When Y2FePuO8 (No. 65) is calculated with r2SCAN+U, the calculated least direct gap is 1.68 eV and the calculated band gap with spin-orbit coupling is 1.33 eV.

When MgTi2O4 (No. 1) is calculated with r2SCAN+U, the calculated least direct gap is 1.38 eV.

When AcPtBr (No. 164) is calculated with r2SCAN+rVV10, the calculated least direct gap is 1.26 eV and the calculated band gap with spin-orbit coupling is 1.07 eV.

We ran HSE06 hybrid DFT on KLiAgCl3 (No. 11) and found that its calculated least direct gap is 4.35 eV and its calculated band gap with spin-orbit coupling is 4.32 eV.

When C8H7O2RbTe (No. 14) is calculated with HSE06 hybrid DFT, the calculated least direct gap is 2.74 eV, the calculated band gap with spin-orbit coupling is 2.57 eV and the calculated least direct gap with spin-orbit coupling is 2.70 eV.

We ran HSE06 hybrid DFT on Rb5HCl4 (Immm) and found that its calculated least direct gap is 4.90 eV and its calculated band gap with spin-orbit coupling is 4.44 eV.

We ran r2SCAN+U on K2AcPu3O12 (No. 12) and found that its calculated least direct gap is 1.22 eV and its calculated band gap with spin-orbit coupling is 0.93 eV.

We ran HSE06 hybrid DFT on Mn2ZrS4 (No. 91) and found that its calculated least direct gap is 1.48 eV.

We ran HSE06 hybrid DFT on Na5MoO5 (C2/m) and found that its calculated least direct gap is 1.95 eV.

We ran HSE06 hybrid DFT on Be3Mn4Ge3O12Se (No. 218) and found that its calculated least direct gap is 3.93 eV.

When Ba3Y2O6 (Pbam) is calculated with HSE06 hybrid DFT, the calculated least direct gap is 4.24 eV and the calculated band gap with spin-orbit coupling is 3.95 eV.

When Na6ZnO4 (No. 186) is calculated with HSE06 hybrid DFT, the calculated least direct gap is 3.17 eV and the calculated band gap with spin-orbit coupling is 3.17 eV.

When Rb3AuSn4 (Pmmn) is calculated with HSE06 hybrid DFT, the calculated least direct gap is 1.22 eV, the calculated band gap with spin-orbit coupling is 0.95 eV and the calculated least direct gap with spin-orbit coupling is 1.12 eV.

When NaHoSiO4 (No. 62) is calculated with HSE06 hybrid DFT (remark: 4f levels left out), the calculated least direct gap is 6.23 eV.

When K2ErYTe4 (No. 10) is calculated with HSE06 hybrid DFT (remark: 4f levels left out), the calculated least direct gap is 1.96 eV, the calculated band gap with spin-orbit coupling is 1.65 eV and the calculated least direct gap with spin-orbit coupling is 1.66 eV.

When BaNd2ZnS5 (I4/mcm) is calculated with HSE06 hybrid DFT (remark: 4f levels left out), the calculated least direct gap is 2.07 eV.

When CaAlAsO (P63mc) is calculated with HSE06 hybrid DFT, the calculated least direct gap is 3.27 eV and the calculated band gap with spin-orbit coupling is 2.76 eV.

When Rb2KScI6 (No. 225) is calculated with HSE06 hybrid DFT, the calculated least direct gap is 3.52 eV, the calculated band gap with spin-orbit coupling is 3.31 eV and the calculated least direct gap with spin-orbit coupling is 3.31 eV.

When Cu3O3F (No. 2) is calculated with r2SCAN meta-GGA, the calculated least direct gap is 0.21 eV.

When NaAuThTe3 (Cmcm) is calculated with HSE06 hybrid DFT, the calculated least direct gap is 1.35 eV, the calculated band gap with spin-orbit coupling is 1.20 eV and the calculated least direct gap with spin-orbit coupling is 1.20 eV.

We ran r2SCAN meta-GGA on Tl2CrNpO8 (No. 65) and found that its calculated least direct gap is 0.60 eV and its calculated band gap with spin-orbit coupling is 0.54 eV.

We ran HSE06 hybrid DFT on SrPuV2O8 (No. 119) and found that its calculated least direct gap is 3.18 eV.

We ran HSE06 hybrid DFT on Na3P4 (R-3c) and found that its calculated least direct gap is 2.25 eV and its calculated band gap with spin-orbit coupling is 2.08 eV.

We ran HSE06 hybrid DFT on BaAu2SiSe4 (No. 23) and found that its calculated least direct gap is 1.55 eV, its calculated band gap with spin-orbit coupling is 1.32 eV and its calculated least direct gap with spin-orbit coupling is 1.51 eV.